DFT results

At the GGA-PBEsol level, wurtzite GaAs in P63mc (-1.5% biaxial strain in the (11-20) plane) shows a calculated minimum vertical band gap of 0.495 eV. Experiment gives unstrained GaAs (F-43m) a band gap of 1.43 eV (bulk).
According to M06-SX, BSi2P in No. 122 has a calculated minimum vertical band gap of 0.892 eV.